First-principles data

formula, functional, remark, result
vacancy on an outer site of N in free-standing monolayer WSi2N4, rev-vdW-DF2, not checked against measurements, ΔH_f(q = 0) vs N2 gas 5.28 eV
Zr on W's site beside an adatom of H in free-standing monolayer 2H-WS2, rev-vdW-DF2, "the same atoms are lower as another defect; a lower bound, as the guest's own compounds aren't counted; not checked against measurements", "energy to form the neutral defect at the W-rich limit, taking Zr from its hcp phase and H from gaseous H2 -0.07 eV; energy to form the neutral defect at the S-rich limit, taking Zr from its hcp phase and H from gaseous H2 -2.56 eV"
substitutional Se on the Sn site in freestanding 1T-SnSe2 monolayer, r2SCAN+rVV10, not checked against measurements, neutral formation energy referenced to solid Se and α-Sn 1.95 eV; formation energy of the neutral defect under Sn-rich conditions 2.51 eV; formation energy of the neutral defect under Se-rich conditions 0.84 eV
interstitial copper within the layer of free-standing single-layer 2H-MoTe2, DFT-HSE06, not checked against measurements, "E_form (neutral, fcc Cu reference) 2.06 eV"
free-standing 2H-WSe2 ML with Ta at one W site and an H atom adsorbed beside it, r2SCAN+rVV10, "the same atoms are lower as another defect; a lower bound, as the guest's own compounds aren't counted; not checked against measurements", "neutral defect formation energy under W-rich conditions (Ta referenced to bcc Ta, H to H2 gas) -0.15 eV; neutral defect formation energy under Se-rich conditions (Ta referenced to bcc Ta, H to H2 gas) -1.78 eV"
substitutional Os on the Pt site in freestanding 1T-PtSe2 monolayer, DFT-HSE06, "a hybrid suits the metal reservoir poorly; a lower bound, as the guest's own compounds aren't counted; not checked against measurements", "zero-charge defect formation energy, platinum-rich growth conditions, bulk hcp Os as reference phase 1.88 eV; zero-charge defect formation energy, selenium-rich growth conditions, bulk hcp Os as reference phase 0.32 eV"
"Nb on the Mo sublattice in 2D Janus MoSSe (2H, free-standing monolayer)", rev-vdW-DF2, not checked against measurements, ΔH_f of the neutral defect from bcc Nb and bcc Mo -0.29 eV
O2 on S's site in free-standing monolayer GaS, DFT-HSE06, not checked against measurements, E_f (q = 0) relative to O2 gas and α-S -3.58 eV
Co on S's site in free-standing monolayer 2H-MoS2, DFT-HSE06, "a hybrid suits the metal reservoir poorly; a lower bound, as the guest's own compounds aren't counted; not checked against measurements", "zero-charge defect formation energy, molybdenum-rich growth conditions, bulk hcp Co as reference phase 1.85 eV; zero-charge defect formation energy, sulfur-rich growth conditions, bulk hcp Co as reference phase 3.31 eV"
substitutional S on the Pd site in a freestanding pentagonal PdS2 monolayer, DFT-HSE06, a hybrid suits the metal reservoir poorly; not checked against measurements, formation energy when neutral (from α-S and fcc Pd) 2.63 eV; formation energy of the neutral defect under S-rich conditions 1.34 eV; formation energy of the neutral defect under Pd-rich conditions 3.27 eV
P on Se's site in free-standing monolayer 1T-ZrSe2, r2SCAN+rVV10, "depends on the cell's size; a lower bound, as the guest's own compounds aren't counted; not checked against measurements", "E_f (q = 0), Zr-rich, μ_P from black P -0.04 eV; E_f (q = 0), Se-rich, μ_P from black P 2.20 eV"
single Ni atom adsorbed on a suspended 2H-MoSe2 monolayer, rev-vdW-DF2, not checked against measurements, "E_form (neutral, fcc Ni reference) 1.86 eV"
an adatom of Ti on free-standing monolayer h-BN, rev-vdW-DF2, not checked against measurements, formation energy of the neutral defect relative to hcp Ti 4.44 eV
Cl_ad on free-standing ML β-Sb, rev-vdW-DF2, not checked against measurements, ΔH_f(q = 0) vs Cl2 gas -0.77 eV
substitutional O on the S site in freestanding 1T-PtS2 monolayer, r2SCAN+rVV10, "a lower bound, as the guest's own compounds aren't counted; not checked against measurements", neutral dopant formation energy in Pt-rich conditions with O2(g) as the O reference -0.50 eV; neutral dopant formation energy in S-rich conditions with O2(g) as the O reference 0.05 eV
atomic chlorine adsorbed on a freestanding monolayer of gray arsenic, DFT-HSE06, not checked against measurements, ΔH_f(q = 0) vs Cl2 gas -0.08 eV